Computed values

## amorphous hafnium zirconium lanthanum oxide (Hf0.54Zr0.32La0.14O1.93)
r²SCAN+rVV10 results
remark: a learned potential made the glass
dens.: 7.565 g/cm^3
Young's modulus: 125 GPa
average cation coordination: 6.38
average bond distance: 2.169 Å
formation energy per atom (E_form): -3.71 eV per atom

## amorphous indium tin aluminum oxide (In0.71Sn0.18Al0.11O1.59)
r²SCAN with HSE06's shift results
remark: a learned potential made the glass
refractive index (633 nm): 2.078

## amorphous IZO (Zn:In = 72:28)
r²SCAN+rVV10 results
remark: a learned potential made the glass
dens.: 6.027 g/cm^3
Young's modulus: 99.7 GPa
average cation coordination: 4.51
average bond distance: 2.041 Å
formation energy per atom (E_form): -1.61 eV per atom

## amorphous As23Te41Se36
DFT (r2SCAN) results
remark: a learned potential made the glass
εs: 22.0

## amorphous Si-N-O (31 at.% N and 8 at.% O, balance Si, 2.295 g/cc)
r²SCAN+rVV10 results
remark: a learned potential made the glass
Young's modulus: 128 GPa
⟨CN⟩: 3.46
average bond distance: 1.983 Å
formation energy per atom (E_form): -0.734 eV per atom
P: -4.0 GPa

## amorphous aluminum calcium phosphorus oxide (Al0.52Ca0.25P0.23O1.605)
r²SCAN with HSE06's shift results
remark: a learned potential made the glass
theoretical optical band gap (Tauc): 6.35 eV
refractive index (633 nm): 1.615

## amorphous Hf60Ta35Si5 oxide
r²SCAN+rVV10 results
remark: a learned potential made the glass
dens.: 8.520 g/cm^3
Young's modulus: 127 GPa
average cation coordination: 6.17
average bond distance: 2.054 Å
formation energy per atom (E_form): -3.41 eV per atom

## amorphous silicon boron sodium oxide (Si0.6B0.23Na0.17O1.63)
r²SCAN with HSE06's shift results
remark: a learned potential made the glass
theoretical optical band gap (Tauc): 6.96 eV
refractive index (633 nm): 1.481

## amorphous In92Sn8 oxide
r²SCAN with HSE06's shift results
remark: a learned potential made the glass
refractive index (633 nm): 2.160

## amorphous Ti-Zr-O (cation ratio Ti:Zr = 54:46)
DFT (r2SCAN) results
remark: a learned potential made the glass
εs: 26.9

## amorphous lanthanum scandium titanium zirconium oxide (La0.37Sc0.24Ti0.23Zr0.16O1.695)
DFT (r2SCAN) results
remark: a learned potential made the glass
εs: 22.2

## amorphous silicon aluminum zinc sodium oxide (Si0.56Al0.17Zn0.15Na0.12O1.585)
r²SCAN+rVV10 results
remark: a learned potential made the glass
dens.: 2.681 g/cm^3
Young's modulus: 66.0 GPa
average cation coordination: 4.22
average bond distance: 1.834 Å
formation energy per atom (E_form): -2.80 eV per atom

## amorphous Sn80Ge14Zn6 oxide
r²SCAN+rVV10 results
remark: a learned potential made the glass
dens.: 6.143 g/cm^3
Young's modulus: 116 GPa
average cation coordination: 5.68
average bond distance: 2.039 Å
formation energy per atom (E_form): -1.72 eV per atom

## amorphous Sb-Se-Ge (34 at.% Se and 29 at.% Ge, balance Sb)
r²SCAN with HSE06's shift results
remark: a learned potential made the glass; this method failed a lab check: Tauc gap, between like materials
theoretical optical band gap (Tauc): 0.470 eV

## amorphous Ta60Hf22Sr18 oxide
r²SCAN+rVV10 results
remark: a learned potential made the glass
dens.: 7.390 g/cm^3
Young's modulus: 82.8 GPa
average cation coordination: 6.07
average bond distance: 2.126 Å
formation energy per atom (E_form): -3.24 eV per atom

## amorphous SiAlON (33.7 at.% Si, 3.7 at.% Al, 41.9 at.% O and 20.7 at.% N)
r²SCAN+rVV10 results
remark: a learned potential made the glass
dens.: 2.699 g/cm^3
Young's modulus: 132 GPa
average cation coordination: 4.01
average bond distance: 1.686 Å
formation energy per atom (E_form): -2.25 eV per atom

## glassy lanthanum hafnium oxide (Hf/(La+Hf) = 0.3)
DFT (r2SCAN) results
remark: a learned potential made the glass
εs: 23.5

## amorphous Fe-Nb-Si-B (16 at.% Nb, 16 at.% Si and 10 at.% B, balance Fe)
DFT (r2SCAN) results
remark: a learned potential made the glass
dens.: 7.168 g/cm^3
⟨CN⟩: 12.1
average bond distance: 2.591 Å
formation energy per atom (E_form): -0.0680 eV per atom

## amorphous indium zinc germanium oxide (In0.77Zn0.13Ge0.1O1.485)
r²SCAN with HSE06's shift results
remark: a learned potential made the glass
refractive index (633 nm): 2.109

## amorphous As15Se85
DFT (r2SCAN) results
remark: a learned potential made the glass
εs: 9.40

## amorphous silicon boron phosphorus oxide (Si0.71B0.24P0.05O1.905)
r²SCAN with HSE06's shift results
remark: a learned potential made the glass
theoretical optical band gap (Tauc): 8.03 eV
refractive index (633 nm): 1.463

## amorphous As23Ge18Se52Te7
r²SCAN with HSE06's shift results
remark: a learned potential made the glass
refractive index (1550 nm): 2.862

## amorphous aluminum boron silicon oxide (Al0.34B0.34Si0.32O1.66)
DFT (r2SCAN) results
remark: a learned potential made the glass
εs: 4.93

## amorphous Hf60Al20Zr14Si6 oxynitride with 49% N
r²SCAN+rVV10 results
remark: a learned potential made the glass
dens.: 7.943 g/cm^3
Young's modulus: 174 GPa
average cation coordination: 5.47
average bond distance: 2.079 Å
formation energy per atom (E_form): -2.55 eV per atom

## amorphous hafnium aluminum silicon oxide (Hf0.5Al0.39Si0.11O1.805)
r²SCAN+rVV10 results
remark: a learned potential made the glass
dens.: 6.547 g/cm^3
Young's modulus: 125 GPa
average cation coordination: 5.39
average bond distance: 1.970 Å
formation energy per atom (E_form): -3.44 eV per atom

## amorphous silicon boron aluminum titanium oxide (Si0.78B0.1Al0.07Ti0.05O1.915)
r²SCAN+rVV10 results
remark: a learned potential made the glass
dens.: 2.320 g/cm^3
Young's modulus: 67.9 GPa
average cation coordination: 3.94
average bond distance: 1.624 Å
formation energy per atom (E_form): -2.94 eV per atom

## amorphous As24Se56.2Te19.8
r²SCAN+D3 results
remark: a learned potential made the glass
formation energy per atom (ΔEf): 0.0218 eV per atom

## amorphous Si46Al37P12Zr5 oxide
r²SCAN+rVV10 results
remark: a learned potential made the glass
dens.: 2.533 g/cm^3
Young's modulus: 75.3 GPa
average cation coordination: 4.19
average bond distance: 1.702 Å
formation energy per atom (E_form): -2.98 eV per atom

## glassy zinc silicon tin oxide (Si/(Zn+Si+Sn) = 0.3, Sn/(Zn+Si+Sn) = 0.16)
DFT (r2SCAN) results
remark: a learned potential made the glass
εs: 10.0

## amorphous Ge-Se-As-Te (29.4 at.% Se, 27 at.% As and 12.6 at.% Te, balance Ge)
r²SCAN+D3 results
remark: a learned potential made the glass
formation energy per atom (ΔEf): -0.0193 eV per atom

## amorphous SiCaON (23.7 at.% Si, 17.1 at.% Ca, 48.5 at.% O and 10.7 at.% N)
r²SCAN+rVV10 results
remark: a learned potential made the glass
dens.: 2.824 g/cm^3
Young's modulus: 89.3 GPa
average cation coordination: 4.87
average bond distance: 2.050 Å
formation energy per atom (E_form): -2.82 eV per atom

## amorphous Se-Ge-Te-Ga (29 at.% Ge, 17 at.% Te and 14 at.% Ga, balance Se)
r²SCAN+rVV10 results
remark: a learned potential made the glass
dens.: 4.892 g/cm^3
Young's modulus: 27.2 GPa
⟨CN⟩: 2.95
average bond distance: 2.538 Å
formation energy per atom (E_form): -0.243 eV per atom